Q: What does DFT (PBEsol) give for PtPd7Si4 (Pmm2)?
A: The density of states within about 0.4 eV of the Fermi energy is 0.408 states/eV per atom.

Task: estimate the r2SCAN+SOC result for Ti3P-type Ta3Si.
Answer: density of states within about 0.4 eV of the Fermi energy 0.545 states/eV per atom